Calculated properties

BaF2 (111)/InS (010) interface by r²SCAN+rVV10 -> ideal work of separation 0.610 J/m^2, shortest nearest-neighbor distance across the interface 2.18 Å, dipole-induced potential shift at the interface -3.39 eV
CoPt (001)/Pt (100) interface by r²SCAN+rVV10 -> ideal work of separation 5.81 J/m^2, shortest nearest-neighbor distance across the interface 2.61 Å, interfacial contact potential -1.46 eV